Computed values

Q: What does DD-r²SCAN give for the point defect As_{O} in monoclinic hafnium(IV) oxide (3-coordinate O site, mean O–Hf bond length 2.08 Å, spin-only moments 0 μB (charge +7) and 1 μB (charge +6)) (remark: it has rearranged away from the named sites; one charge is never the lowest (negative U); an unsure charge correction; such values missed their lab check)?
A: The Franck–Condon relaxation energy in charge state +7 after a vertical transition from charge state +6 is 2.36 eV and the Franck–Condon relaxation energy in charge state +6 after a vertical transition from charge state +7 is 2.44 eV.

Q: What does DD-r²SCAN give for a vacancy of Si next to a vacancy of Si in diamond cubic Si (space group Fd-3m) (net spin 1 μB at charge +1 and 0 μB at charge 0) (remark: may be a broken-symmetry spin state; such values missed their lab check)?
A: The Franck–Condon relaxation energy in charge state +1 after a vertical transition from charge state 0 is 0.06 eV, the dimensionless Huang–Rhys coupling constant S for the defect relaxing in charge state +1 from its charge 0 geometry is 4.0, the ħω_eff, charge state q = +1, along the +1/0 configuration coordinate is 15 meV, the Franck–Condon relaxation energy in charge state 0 after a vertical transition from charge state +1 is 0.08 eV, the dimensionless Huang–Rhys coupling constant S for the defect relaxing in charge state 0 from its charge +1 geometry is 4.5 and the ħω_eff, charge state q = 0, along the +1/0 configuration coordinate is 18 meV.

Q: What does HISS give for V_{N}–V_{Ga} in hexagonal gallium mononitride (total spin moment of 1 μB in the +1 charge state and 0 μB in the 0 charge state) (remark: such values missed their lab check)?
A: The Franck–Condon relaxation energy in charge state +1 after a vertical transition from charge state 0 is 0.71 eV, the dimensionless Huang–Rhys coupling constant S for the defect relaxing in charge state +1 from its charge 0 geometry is 16, the ħω_eff, charge state q = +1, along the +1/0 configuration coordinate is 38 meV, the Franck–Condon relaxation energy in charge state 0 after a vertical transition from charge state +1 is 0.75 eV, the dimensionless Huang–Rhys coupling constant S for the defect relaxing in charge state 0 from its charge +1 geometry is 16 and the ħω_eff, charge state q = 0, along the +1/0 configuration coordinate is 41 meV.

Q: What does DD-r²SCAN give for the point defect V_{N} in β-trisilicon tetranitride (N site, CN = 3 (Si), d_avg = 1.74 Å, M = 1 μB (q = 0), 0 μB (q = -1), metastable at q = 0) (remark: such values missed their lab check)?
A: The Franck–Condon relaxation energy in charge state 0 after a vertical transition from charge state -1 is 1.07 eV, the dimensionless Huang–Rhys coupling constant S for the defect relaxing in charge state 0 from its charge -1 geometry is 20, the ħω_eff, charge state q = 0, along the 0/-1 configuration coordinate is 48 meV, the Franck–Condon relaxation energy in charge state -1 after a vertical transition from charge state 0 is 1.09 eV, the dimensionless Huang–Rhys coupling constant S for the defect relaxing in charge state -1 from its charge 0 geometry is 18 and the ħω_eff, charge state q = -1, along the 0/-1 configuration coordinate is 54 meV.

Task: estimate the DD-r²SCAN result for O on C's site in 4H-SiC (space group P63mc) (on the hexagonal site of C, net spin 0 μB at charge +2 and 1 μB at charge +1) (remark: such values missed their lab check).
Answer: Franck–Condon relaxation energy in charge state +2 after a vertical transition from charge state +1 0.78 eV, dimensionless Huang–Rhys coupling constant S for the defect relaxing in charge state +2 from its charge +1 geometry 19, ħω_eff, charge state q = +2, along the +2/+1 configuration coordinate 38 meV, Franck–Condon relaxation energy in charge state +1 after a vertical transition from charge state +2 0.54 eV, dimensionless Huang–Rhys coupling constant S for the defect relaxing in charge state +1 from its charge +2 geometry 11 and ħω_eff, charge state q = +1, along the +2/+1 configuration coordinate 42 meV

Q: What does HISS give for interstitial Pt in α-quartz SiO2 (space group P3221) (net spin 1 μB at charge -1 and 0 μB at charge -2, in a metastable form at charge -2) (remark: one charge is never the lowest (negative U); such values missed their lab check)?
A: The Franck–Condon relaxation energy in charge state -1 after a vertical transition from charge state -2 is 1.44 eV, the dimensionless Huang–Rhys coupling constant S for the defect relaxing in charge state -1 from its charge -2 geometry is 66, the ħω_eff, charge state q = -1, along the -1/-2 configuration coordinate is 18 meV, the Franck–Condon relaxation energy in charge state -2 after a vertical transition from charge state -1 is 1.97 eV, the dimensionless Huang–Rhys coupling constant S for the defect relaxing in charge state -2 from its charge -1 geometry is 71 and the ħω_eff, charge state q = -2, along the -1/-2 configuration coordinate is 24 meV.